DFT results

cubic yttrium(III) oxide, Ca_Y-Hf_Y complex, charge state +1, total spin 1/2, Y sites with CN = 6 (avg. Y–O 2.28 Å) and CN = 6 (avg. 2.28 Å), point group ≈ C1 / r²SCAN on HSE06 geometries / total net spin on calcium atoms 0.00 electrons / total net spin on hafnium atoms 0.00 electrons / total net spin on oxygen atoms 1.03 electrons / total net spin on yttrium atoms -0.03 electrons
wurtzite gallium mononitride (space group P6₃mc), Ca_Ga-Sc_Ga complex, charge state 0, total spin 1/2, approximate point group C1 / PBEsol on HSE06 geometries / total net spin on calcium atoms 0.03 electrons / total net spin on gallium atoms 0.00 electrons / total net spin on nitrogen atoms 0.97 electrons / total net spin on scandium atoms 0.00 electrons